DFT results

- As4GaIn4P (space group R3m): SevenNet-l3i5 (machine-learned potential) formation energy -0.25 eV/atom
- In6S2Se3Te (space group Cm): r²SCAN+rVV10 electron effective mass 0.13 m_e
- BHfRu (space group P-62m): r²SCAN (remark: doubtful: it includes the strain energy of another functional's geometry) formation energy -0.83 eV/atom
- MnNbO4 (space group Cmmm), W_Nb, 1 in 6: GGA-PBEsol (remark: doubtful) net spin moment of the cell 0.183 μB, largest spin moment on one atom 3.300 μB